Simulation summary

crystal  symmetry  system  functional  remark  electron affinity [eV]
ThNAt  No. 129  2D slab, thickness 1 layer  MS0  -  2.82
ordered Sn0.5Ge0.5Te  No. 160  2D slab, thickness 1 layer  r2SCAN+rVV10  doubtful  4.36
Bi2Sb2Se3Te3  -  2D slab  DFT (PBEsol)  -  4.92
ordered Si0.5Ge0.5 (0001)  No. 187  6.4 Å film with H-terminated surfaces  DFT (LDA)  -  3.73
MoVPt2Se8  P2  sheet, 1 layer  hybrid DFT (HSE06)  doubtful: this k-mesh is coarse for a metal  5.21
ordered Hg0.5Zn0.5S (010)  No. 33  11.9 Å slab  r2SCAN+SOC  -  4.39
MgCd3S3Se (010)  No. 8  8.3 Å slab  DFT (r2SCAN)  -  3.94
NaAlSe2  C2/c  (010) surface, 4.4 Å film  DFT (PBEsol)  -  2.81
Sb6STe8  No. 8  2D slab, 2-layer  MS0  doubtful  4.62
Cd2OS (110)  No. 36  3.5 Å slab  MS-B86bl  -  3.58
thallous carbonate (001)  No. 12  6.4 Å slab  hybrid DFT (HSE06)  -  2.03
antifluorite dimagnesium silicide (111)  -  3.7 Å slab  HSE06@PBE  -  2.57
α-plumbic oxide (010)  -  8.9 Å slab  hybrid DFT (HSE06)  -  7.14
GeSi5  Pmn21  (100) surface, 7.7 Å film, hydrogen-capped  MS0  -  3.23
In2Ga3As2Sb3 (100)  No. 44  6.5 Å slab  DFT (r2SCAN)  -  4.59
Ba4SiCl4 (010)  No. 12  9.3 Å slab  MS1  -  1.59
ordered Hg0.75Zn0.25Se (100)  No. 121  6.0 Å slab  GAM  -  4.63
LiPoO2Br (010)  No. 11  6.1 Å slab  r2SCAN+rVV10  -  3.11
ordered ReS0.5Se1.5  No. 2  2D slab, thickness 1 layer  DFT (LDA)  -  4.19
Cd4HgSTe4 (11-20)  No. 160  9.0 Å slab  hybrid DFT (HSE06)  -  3.85
ZnMoF6  C2/m  sheet, 2 layers  DFT (r2SCAN)  -  6.05
ordered SrS0.8Se0.2 (100)  No. 12  12.3 Å slab  hybrid DFT (HSE06)  -  2.39
YAgSe2  P-421m  (001) surface, 12.8 Å film  rSCAN  -  3.63
TlTaF6 (110)  No. 225  10.0 Å slab  DFT (PBEsol)  -  3.70